1. K2PdS2 in Cmc21, no. 36: r²SCAN density 3.317 g/cm³, mean distance to the nearest neighbour 2.700 Å, lattice constant a 3.625 Å, lattice constant b 11.57 Å, lattice constant c 11.87 Å, mean distance from the K site to its first shell of neighbours 3.293 Å